At the hybrid DFT (HSE06) level, an added N atom (bonded to 3 Si at 1.70 to 1.93 Å; 0.6 Å into the Si from the interface) at a regular Si-Si bond with added N (charge -1; 1.0 Å into the Si from the interface) in a stack of SiO2/Si(001) structure after nitridation (remark: one small model of the interface) shows a N IAO charge (ground state) of -1.10 e.
At the hybrid DFT (HSE06) level, an N atom (bonded to 4 Ga at 1.88 to 2.03 Å; 2.9 Å from the defect's centre; 3.2 Å into the GaN from the interface at the N face (000-1) of GaN) at interstitial H (charge +1; 5.2 Å into the GaN from the interface at the N face (000-1) of GaN) in a stack of Si3N4 on the polar planes of GaN (remark: one small model of the interface) shows a N IAO charge (ground state) of -0.85 e.
According to hybrid DFT (HSE06), an added N atom (bonded to 2 Ga at 1.87 to 1.88 Å, 1 Zn at 2.02 Å and 1 In at 2.17 Å; 6.3 Å into the amorphous InGa3Zn2O8 from the interface) at N on O's site with added H (charge 0; 4.9 Å into the amorphous InGa3Zn2O8 from the interface) in a stack of amorphous InGa3Zn2O8 capped with amorphous HfO2 (remark: one small model of the interface; includes a wider rearrangement of the stack) has a N IAO charge (ground state) of -1.05 e.
At the hybrid DFT (HSE06) level, an N atom (bonded to 1 Si at 1.88 Å and 3 Ga at 1.91 to 1.97 Å; bonded to the added Si; 1.5 Å into the GaN from the interface at the Ga face (0001) of GaN) at a Ga dangling bond (backed by three N) with Si in place of the Ga (charge 0; 0.6 Å into the GaN from the interface at the Ga face (0001) of GaN) in a stack of SiO2 on the polar planes of GaN (remark: one small model of the interface) shows a N IAO charge (ground state) of -0.90 e.
At the hybrid DFT (HSE06) level, an N atom (bonded to 2 Si at 1.80 Å and 1 Ga at 1.96 Å; 0.0 Å from the defect's centre; 1.1 Å into the amorphous Si3N4 from the interface at the metal face (0001) of Al0.25Ga0.75N) at an N dangling bond (backed by two Si and one Ga) (charge 0; spin moment 1 μB; 1.1 Å into the amorphous Si3N4 from the interface at the metal face (0001) of Al0.25Ga0.75N) in a stack of Si3N4 on the polar faces of Al0.25Ga0.75N (remark: one small model of the interface) shows a N IAO charge (ground state) of -0.76 e.
At the hybrid DFT (HSE06) level, an N atom (bonded to 4 Ga at 1.92 to 1.97 Å; 3.2 Å from the defect's centre; 6.1 Å into the GaN from the interface at the N face (000-1) of GaN) at an N vacancy (charge -1; 6.2 Å into the GaN from the interface at the N face (000-1) of GaN) in a stack of pseudomorphic Al0.25Ga0.75N on GaN(0001) (remark: one small model of the interface; the alloy is an ordered stand-in) shows a N IAO charge (ground state) of -0.85 e.
At the hybrid DFT (HSE06) level, an added N atom (bonded to 1 O at 1.30 Å and 2 In at 2.17 to 2.24 Å; 3.9 Å into the amorphous In2O3 from the interface) at an O vacancy with 2 N in place of 2 O beside it (charge +3; spin moment 1 μB; 1.0 Å into the amorphous In2O3 from the interface) in a stack of amorphous HfO2 on amorphous In2O3 (remark: one small model of the interface; includes a wider rearrangement of the stack; an unsure alignment; atoms move off their sites; the defect has rebonded away from its first site) shows a N IAO charge (ground state) of -0.32 e.
At the hybrid DFT (HSE06) level, an N atom (bonded to 3 Ga at 1.87 to 1.90 Å; 2.0 Å from the defect's centre; 4.1 Å into the GaN from the interface at the Ga face (0001) of GaN) at a Ga vacancy (charge +3; 3.4 Å into the GaN from the interface at the Ga face (0001) of GaN) in a stack of Al2O3 layer on the (0001) surface of GaN (remark: one small model of the interface; the glass has partly ordered; includes a wider rearrangement of the stack; atoms move off their sites) shows a N IAO charge (ground state) of -0.86 e.
According to hybrid DFT (HSE06), an N atom (bonded to 2 Si at 1.68 to 1.73 Å with an angle of 121°; 0.0 Å from the defect's centre; 4.4 Å into the amorphous Si3N4 from the interface) at an N dangling bond (backed by two Si) (charge 0; spin moment 1 μB; 4.4 Å into the amorphous Si3N4 from the interface) in a stack of SiO2 on Si3N4 (remark: one small model of the interface) has a N IAO charge (ground state) of -0.79 e.